When Pb3ZnNb2O9 (space group Cm, #8) is calculated with r²SCAN, the volume is 13.7 Å³ per atom.
When AgCu2AsTe4 (space group I-42m, #121) is calculated with r²SCAN, the volume is 28.0 Å³ per atom.
We ran r2SCAN+rVV10 on Zn3MnSe4 (space group P-43m) and found that its volume is 23.1 Å³ per atom.
We ran r²SCAN on Sr3Y4O9 (space group R32, #155) and found that its volume is 16.1 Å³ per atom.